{"formula": "Si(100)-(2×1), with one Cl on each dimer atom", "case": "etch step (*Si)2(*SiCl)SiCl + NH3(g) → (*Si)2(*SiCl)Si(NH2) + HCl(g) (NH3 replacing Cl), 1.18 nm² cell", "xc": "RPBE//r²SCAN+rVV10", "remark": "not checked against measurements", "initial-state adsorption energy Ead (negative for binding) [eV]": 0.47, "relative energy of the separated products (separated reactants = 0) [eV]": 0.40, "E(adsorbed products) − E(separated reactants) [eV]": 0.48, "desorption energy E_des of the volatile product [eV]": -0.08}
{"formula": "α-cristobalite SiO2(101) with 4.9 single silanols per nm²", "case": "reaction O-Si(nPr)Cl2* + H → O-Si(nPr)Cl* + HCl (ligand's removal by a hydrogen atom; following O-H* + Si(nPr)Cl3 → O-Si(nPr)Cl2* + HCl; the grafted Si is bonded to one O of the surface), 1.63 nm² cell", "xc": "ωB97M-V//r²SCAN+rVV10 with a CCSD(T) cluster correction", "remark": "not checked against measurements", "pre-reaction adsorption energy, negative when bound [eV]": 0.00, "reaction energy after desorption of the gaseous product, relative to the separated reactants [eV]": 0.48, "reaction energy to the adsorbed product state, referenced to the separated reactants, before desorption [eV]": 0.20, "energy of desorption of the gaseous product [eV]": 0.29}
{"formula": "Si0.5Ge0.5(100)-(2×1) with one H per dimer atom", "case": "etch step (*Si)SiF3 + HF(g) → *SiH + SiF4(g) (HF breaking the last Si-Si back bond; once the site has reacted with 2 HF), site with one Si initially bonded to three F (1.58, 1.59, 1.59 Å) and one Si (2.33 Å), cell area 1.22 nm²", "xc": "rev-vdW-DF2//r²SCAN+rVV10", "remark": "not checked against measurements; one random arrangement of the alloy", "binding energy of the reactant on the surface before reaction (negative if bound) [eV]": -0.25, "ΔEr from isolated reactants to desorbed products [eV]": -1.42, "reaction energy to the adsorbed products, referenced to the separated reactants, excluding desorption [eV]": -1.65, "ΔE_des of the gaseous product [eV]": 0.22}
{"formula": "bare a-HfO2 slab", "case": "ligand transfer O* + Hacnac → O-H* + acnac* (acnac = 4-iminopent-2-en-2-olate), which hands acnac to a top Hf atom (originally bonded to 5 O), simulation cell with a 1.19 nm² cross-section parallel to the surface", "xc": "RPBE//r²SCAN+rVV10", "remark": "not checked against measurements; one patch of a glass that a learned potential made", "binding energy of the reactant on the surface before reaction (negative if bound) [eV]": -0.89, "reaction energy relative to the separated reactants [eV]": -0.75, "reaction energy (from the separated reactants to the product, in the surface's lowest form found) [eV]": -1.23}
{"formula": "H-covered 4H-SiC(0001) with bilayer steps, apart from the reacting sites", "case": "reaction B(CH3)3(g) → B(CH3)2* + CH3* (dissociative adsorption; B(CH3)2 goes to the C atom and CH3 to the Si atom) at an atom of a step's edge and a top atom bonded to it (bare C and bare Si), cell cross-section 2.62 nm² parallel to the surface", "xc": "r²SCAN+rVV10", "remark": "not checked against measurements", "pre-reaction adsorption energy, negative when bound [eV]": -0.49, "reaction energy from separated reactants to product [eV]": -2.49}
{"formula": "fluorinated alpha-Al2O3(0001), 15.3 F/nm²", "case": "ligand transfer F* + AlCl(CH3)2 → CH3* + AlFCl(CH3), which hands CH3 to a top Al atom (originally bonded to 3 O and 3 F), simulation cell with a 1.37 nm² cross-section parallel to the surface", "xc": "RPBE//r²SCAN+rVV10", "remark": "not checked against measurements", "binding energy of the reactant on the surface before reaction (negative if bound) [eV]": 0.21, "energy change of reaction at infinite separation of reactants and products, using the lowest-energy form of the surface found [eV]": 1.14}
{"formula": "Ge(110) surface with its remaining dangling bonds terminated by H", "case": "reaction H2S(g) → SH* + H* (dissociative adsorption) at two bonded surface atoms (bare Ge and bare Ge), cell cross-section 1.36 nm² parallel to the surface", "xc": "rev-vdW-DF2//r²SCAN+rVV10", "remark": "not checked against measurements", "pre-reaction adsorption energy, negative when bound [eV]": -0.61, "reaction energy from separated reactants to product [eV]": -1.45}
{"formula": "β-Si3N4(0001) with surface group densities of 6.0 nm⁻² for NH2 and 6.0 nm⁻² for NH", "case": "etch step (*N)2SnF2 + HCl(g) → (*N)SnClF2 + *NH (HCl breaking the Sn-N back bond; once the site has reacted with 1 HF; Sn in place of the reacting Si atom; the site also has a dative bond to *NH2), computational cell spanning 1.50 nm² in the surface plane", "xc": "HSE06-D3(BJ)//r²SCAN+rVV10", "remark": "not checked against measurements; a lower adsorbed state, with the proton already passed, may exist; a proton is already shared or passed in the adsorbed state", "initial-state adsorption energy Ead (negative for binding) [eV]": -1.04}